DFT results

Compound & Space group & Theory & Result \\
\hline
monoclinic LuAg(SO4)2 & P21/m & DFT-r2SCAN & avg. Bader vol. (Ag) 20.9 Å^3; avg. Bader vol. (Lu) 11.7 Å^3; avg. Bader vol. (S) 3.4 Å^3; avg. Bader vol. (O) 14.8 Å^3 \\
cubic Zr4Ir2N & Fd-3m & DFT-r2SCAN & avg. Bader vol. (Zr) 13.6 Å^3; avg. Bader vol. (Ir) 26.5 Å^3; avg. Bader vol. (N) 12.5 Å^3 \\
La6RhP2S3 & C2/m & r2SCAN+rVV10 & avg. Bader vol. (La) 22.4 Å^3; avg. Bader vol. (Rh) 31.3 Å^3; avg. Bader vol. (P) 31.2 Å^3; avg. Bader vol. (S) 29.3 Å^3 \\
Cs2Bi2MnS5 & Pnma & r2SCAN+rVV10 & avg. Bader vol. (Cs) 37.9 Å^3; avg. Bader vol. (Bi) 22.5 Å^3; avg. Bader vol. (Mn) 13.6 Å^3; avg. Bader vol. (S) 32.3 Å^3 \\
W3Mo & Cmmm & DFT-r2SCAN & avg. Bader vol. (W) 16.1 Å^3; avg. Bader vol. (Mo) 15.1 Å^3 \\
Ba2MgPt4Sn3 & P-4m2 & DFT-r2SCAN & avg. Bader vol. (Ba) 25.6 Å^3; avg. Bader vol. (Mg) 7.1 Å^3; avg. Bader vol. (Pt) 29.3 Å^3; avg. Bader vol. (Sn) 21.5 Å^3 \\
tetragonal MgAu6Ga & P4/mmm & DFT-r2SCAN & avg. Bader vol. (Mg) 5.6 Å^3; avg. Bader vol. (Au) 19.9 Å^3; avg. Bader vol. (Ga) 13.4 Å^3 \\
monoclinic K3AsBr6 & P21/c & r2SCAN+rVV10 & avg. Bader vol. (K) 21.8 Å^3; avg. Bader vol. (As) 15.8 Å^3; avg. Bader vol. (Br) 41.3 Å^3 \\
rhombohedral Ca2YAg2Al7 & R-3m & DFT-r2SCAN & avg. Bader vol. (Ca) 14.2 Å^3; avg. Bader vol. (Y) 17.6 Å^3; avg. Bader vol. (Ag) 25.1 Å^3; avg. Bader vol. (Al) 20.3 Å^3 \\
tetragonal Mg5In4Ga & P4/mmm & DFT-r2SCAN & avg. Bader vol. (Mg) 7.9 Å^3; avg. Bader vol. (In) 36.5 Å^3; avg. Bader vol. (Ga) 33.2 Å^3 \\
tetragonal LaCoC2 & P41 & DFT-r2SCAN & avg. Bader vol. (La) 19.2 Å^3; avg. Bader vol. (Co) 13.0 Å^3; avg. Bader vol. (C) 10.9 Å^3 \\
monoclinic Ba4AgGaS6 & P21/c & r2SCAN+rVV10 & avg. Bader vol. (Ag) 21.0 Å^3; avg. Bader vol. (Ba) 26.6 Å^3; avg. Bader vol. (Ga) 12.3 Å^3; avg. Bader vol. (S) 30.8 Å^3 \\
monoclinic Na2CaCeTe4 & P2/m & r2SCAN+rVV10 & avg. Bader vol. (Na) 10.2 Å^3; avg. Bader vol. (Ca) 14.7 Å^3; avg. Bader vol. (Ce) 21.3 Å^3; avg. Bader vol. (Te) 50.0 Å^3 \\
monoclinic Y3Sc7Pt4 & C2/m & DFT-r2SCAN & avg. Bader vol. (Y) 18.6 Å^3; avg. Bader vol. (Sc) 15.0 Å^3; avg. Bader vol. (Pt) 39.0 Å^3 \\
hexagonal ScFe6Sn6 & P6/mmm & DFT-r2SCAN & avg. Bader vol. (Sc) 12.1 Å^3; avg. Bader vol. (Fe) 13.5 Å^3; avg. Bader vol. (Sn) 21.6 Å^3 \\
tetragonal YCoB & P4/nmm & r2SCAN+rVV10 & avg. Bader vol. (Y) 21.5 Å^3; avg. Bader vol. (Co) 11.1 Å^3; avg. Bader vol. (B) 14.2 Å^3 \\
Cs6Au5H & C2/m & DFT-r2SCAN & avg. Bader vol. (Cs) 41.7 Å^3; avg. Bader vol. (Au) 52.0 Å^3; avg. Bader vol. (H) 26.4 Å^3 \\
hexagonal Ba4Ir2CuZn & P-6m2 & r2SCAN+rVV10 & avg. Bader vol. (Ba) 45.5 Å^3; avg. Bader vol. (Ir) 31.5 Å^3; avg. Bader vol. (Cu) 18.5 Å^3; avg. Bader vol. (Zn) 18.6 Å^3 \\
monoclinic LaV(PO4)2 & C2 & r2SCAN+U & avg. Bader vol. (La) 18.9 Å^3; avg. Bader vol. (V) 8.0 Å^3; avg. Bader vol. (P) 2.8 Å^3; avg. Bader vol. (O) 14.8 Å^3 \\
rhombohedral La3O3Se & R-3 & DFT-r2SCAN & avg. Bader vol. (La) 22.7 Å^3; avg. Bader vol. (O) 15.7 Å^3; avg. Bader vol. (Se) 33.8 Å^3 \\
CsCdNpI6 & C2 & r2SCAN+U & avg. Bader vol. (Cs) 42.1 Å^3; avg. Bader vol. (Cd) 19.1 Å^3; avg. Bader vol. (Np) 23.8 Å^3; avg. Bader vol. (I) 54.0 Å^3 \\
monoclinic Zr3BiTe & P21/m & r2SCAN+rVV10 & avg. Bader vol. (Zr) 18.7 Å^3; avg. Bader vol. (Bi) 32.3 Å^3; avg. Bader vol. (Te) 34.5 Å^3 \\
tetragonal BaPtZn2Sn & I4mm & DFT-r2SCAN & avg. Bader vol. (Ba) 25.8 Å^3; avg. Bader vol. (Pt) 28.0 Å^3; avg. Bader vol. (Zn) 17.1 Å^3; avg. Bader vol. (Sn) 28.2 Å^3 \\
tetragonal Y2ScAgC & P4/mmm & DFT-r2SCAN & avg. Bader vol. (Y) 17.2 Å^3; avg. Bader vol. (Sc) 13.4 Å^3; avg. Bader vol. (Ag) 41.3 Å^3; avg. Bader vol. (C) 19.4 Å^3 \\
tetragonal Fr2HF & I41/amd & r2SCAN+rVV10 & avg. Bader vol. (Fr) 42.4 Å^3; avg. Bader vol. (H) 17.4 Å^3; avg. Bader vol. (F) 18.1 Å^3 \\
cubic Ho6Zn23 & Fm-3m & DFT-r2SCAN & avg. Bader vol. (Ho) 18.4 Å^3; avg. Bader vol. (Zn) 16.3 Å^3 \\
monoclinic Sr3Au3Ga & C2/m & DFT-r2SCAN & avg. Bader vol. (Sr) 20.8 Å^3; avg. Bader vol. (Au) 35.9 Å^3; avg. Bader vol. (Ga) 21.0 Å^3 \\
monoclinic NaCa2YCl8 & P2/m & r2SCAN+rVV10 & avg. Bader vol. (Na) 9.2 Å^3; avg. Bader vol. (Ca) 13.2 Å^3; avg. Bader vol. (Y) 14.0 Å^3; avg. Bader vol. (Cl) 34.1 Å^3 \\
triclinic C15H14N2OS2 & P-1 & r2SCAN+rVV10 & avg. Bader vol. (C) 10.5 Å^3; avg. Bader vol. (H) 5.9 Å^3; avg. Bader vol. (O) 17.4 Å^3; avg. Bader vol. (N) 13.0 Å^3; avg. Bader vol. (S) 28.6 Å^3 \\
tetragonal Hf2CoPdCu2Al2 & P-4m2 & DFT-r2SCAN & avg. Bader vol. (Hf) 13.3 Å^3; avg. Bader vol. (Co) 18.1 Å^3; avg. Bader vol. (Pd) 22.0 Å^3; avg. Bader vol. (Cu) 16.2 Å^3; avg. Bader vol. (Al) 10.0 Å^3 \\
tetragonal HfZr4Ge4 & P41212 & DFT-r2SCAN & avg. Bader vol. (Hf) 15.5 Å^3; avg. Bader vol. (Zr) 15.8 Å^3; avg. Bader vol. (Ge) 23.4 Å^3 \\
orthorhombic Ca3Rh3Zn8 & Immm & DFT-r2SCAN & avg. Bader vol. (Ca) 13.6 Å^3; avg. Bader vol. (Rh) 21.0 Å^3; avg. Bader vol. (Zn) 18.4 Å^3 \\